r2SCAN run on SnSi11 (Pmm2) finished: formation energy = 0.05 eV/atom
r2SCAN run on C5 Mo1 W4 (Amm2) finished: formation energy = -0.23 eV/atom
PBEsol run on C3 Ge1 Nb3 Sn1 (Amm2) finished: formation energy = 0.41 eV/atom
WC run on C3 Hf1 Nb1 W1 (P3m1) (remark: doubtful: it includes the strain energy of another functional's geometry) finished: formation energy = 0.05 eV/atom
PET-OMat-S+D3(BJ) (machine-learned potential) run on As1 Br1 S1 (P63mc) finished: formation energy = -0.42 eV/atom
PBEsol run on Br1 I2 K2 Na1 (Immm) finished: formation energy = -1.62 eV/atom
PET-MAD-S 1.6+D3(BJ) (machine-learned potential) run on RaAlInBr6 (R3) finished: formation energy = -1.59 eV/atom
optB88-vdW run on N2 P1 S1 Ti4 (P-6m2) finished: formation energy = -1.68 eV/atom
HSE06 run on VB (I41/amd) (remark: doubtful: it includes the strain energy of another functional's geometry) finished: formation energy = -0.99 eV/atom; vs experiment: VB (Cmcm): formation enthalpy = -33.1 kcal/mol (298 K)
r2SCAN run on Ag1 Ni1 Y2 (Amm2) finished: formation energy = -0.31 eV/atom
MS0 run on N1 Ta1 Ti3 (Pm-3m) finished: formation energy = -0.77 eV/atom
r2SCAN+rVV10 run on Ba1 I6 Sn2 (R-3m) finished: formation energy = -1.26 eV/atom
HSE06 run on As2 Sr3 (P-3m1) (remark: doubtful: it relaxed to a cell whose proportions differ from the given one's by over 8%) finished: formation energy = -1.24 eV/atom; vs experiment: As2 Sr3 (phase not stated): formation enthalpy = -147.3 kcal/mol (298 K)
PBEsol run on K2 Pb2 S3 (C2/m) finished: formation energy = -0.78 eV/atom
r2SCAN+rVV10 run on Hf1 N3 Nb1 Ti1 (P312) finished: formation energy = -1.48 eV/atom
PBEsol run on NaAgLi2ZrO4 (Cm) finished: formation energy = -2.03 eV/atom